Computed values

According to DFT (r2SCAN), CN2Ta3 in P-62m has a crystallographic density Dx of 14.71 g cm⁻³, an energy above the convex hull of competing phases of 130 meV/atom, an E_coh of 7.81 eV per atom and a density of states at the Fermi energy of 0.48 per eV per atom.
At the DFT (r2SCAN) level, ScNiBN in P4/nmm shows a crystallographic density Dx of 5.32 g cm⁻³, an energy above the convex hull of competing phases of 23 meV/atom, an E_coh of 6.14 eV per atom and a density of states at the Fermi energy of 0.36 per eV per atom.
According to r2SCAN+rVV10, K2Y2Zr3Pt4Sn3Te4 in I-4m2 has a crystallographic density Dx of 7.52 g cm⁻³, an E_coh of 5.30 eV per atom and a density of states at the Fermi energy of 0.044 per eV per atom.
At the DFT (r2SCAN) level, Ag2KSe2 in P4/mmm (no spin) shows a crystallographic density Dx of 5.47 g cm⁻³ and a density of states at the Fermi energy of 0.273 per eV per atom.
According to DFT (r2SCAN), HfLi2N3Sc in P21/c has a crystallographic density Dx of 6.42 g cm⁻³, an energy above the convex hull of competing phases of 2 meV/atom and an E_coh of 5.58 eV per atom.
According to DFT (r2SCAN), RaS4W in I41/acd has a crystallographic density Dx of 4.42 g cm⁻³, an energy above the convex hull of competing phases of -19 meV/atom and an E_coh of 4.81 eV per atom.
At the r2SCAN+rVV10 level, Li2S16Si4V7 in P1 shows a crystallographic density Dx of 3.15 g cm⁻³, an energy above the convex hull of competing phases of 32 meV/atom and an E_coh of 4.78 eV per atom.
At the DFT (r2SCAN) level, O6Ra2TeZn in Fm-3m shows a crystallographic density Dx of 8.67 g cm⁻³, an energy above the convex hull of competing phases of -6 meV/atom and an E_coh of 4.47 eV per atom.
In the lab, Ga2O3 (corundum, R-3c) shows a density of 6.44 g/cm³ (calculated from unit cell). In the lab, Ga2O3 (β, monoclinic, C2/m) shows a cohesive energy of 4.9031 eV per atom (0 K). According to DFT (r2SCAN), Ga2O3 in P63/mmc has a crystallographic density Dx of 6.11 g cm⁻³, an energy above the convex hull of competing phases of 82 meV/atom and an E_coh of 4.85 eV per atom.
According to DFT (r2SCAN), Cu4NaO5 in I4/m (no spin) has a crystallographic density Dx of 5.83 g cm⁻³, an E_coh of 3.86 eV per atom and a density of states at the Fermi energy of 0.536 per eV per atom.
At the r2SCAN+U level, BaNiF6 (barium hexafluoronickelate(IV)) in R-3m shows a crystallographic density Dx of 4.78 g cm⁻³ and an energy above the convex hull of competing phases of -99 meV/atom.
According to r2SCAN+rVV10, Hg2SeTe in Pmn21 has a crystallographic density Dx of 8.47 g cm⁻³, an energy above the convex hull of competing phases of 62 meV/atom and an E_coh of 1.82 eV per atom.